DFT results

| crystal | symmetry | system | method | remark | surface energy γ [J m⁻²] |
|---|---|---|---|---|---|
| V8WGe (vanadium tungsten germanide) | I41/a | (310) surface plane | r²SCAN | - | 2.71 |
| TeO2 (110) | I-42d | - | r2SCAN+D4 | perhaps lowered by a distortion | 0.46 |